Calculated properties

Task: estimate the RPBE + Boltzmann transport result for Rh2P (space group Fm-3m) (remark: the same calculation in r2SCAN missed its lab check).
Answer: electron mean free path at 295 K, ρλ/ρph 22.4 nm and current-weighted electron mean free path at 295 K 22.8 nm

Task: estimate the HSE06 hybrid DFT result for the O₂ interstitial in amorphous In-Zn oxide with a cation ratio of In:Zn = 1:3 (at a site beside a void where it rests at charge 0 as a triplet O2 molecule, with O bonded to Zn at 2.36 Å, and O bonded to Zn at 2.31 Å) (remark: a learned potential made the glass; not checked against measurements, and a related check on crystals missed; one site in one model; includes a lasting rearrangement of the glass).
Answer: (0/−2) transition level below the conduction band 0.78 eV and (0/−1) acceptor level below the conduction band 1.00 eV